Task: estimate the HSE06 result for NaWB3O8 (space group P1).
Answer: calculated direct band gap 4.72 eV

Task: estimate the r2SCAN+D4 result for Zr4O2N3F3 (space group P1).
Answer: mass density 5.55 g/cc and E$_{compound}$ − E$_{competing}$ phases 19 meV atom⁻¹

Q: What does r2SCAN+rVV10, for the best-conducting or the mean polarisation give for Y2IrI2 (space group P-3m1)?
A: The photon energy for an interband contribution of 1 to the imaginary permittivity (light polarized along the best-conducting direction or polarization-averaged) is 0.47 eV and the energy of the first plasmon for the polarisation of highest conductivity or averaged over polarisations is 1.07 eV.

Q: What does r2SCAN+D4 give for orthorhombic VCO$_4$ (space group Cmm2)?
A: The formation enthalpy is -1.89 eV/atom.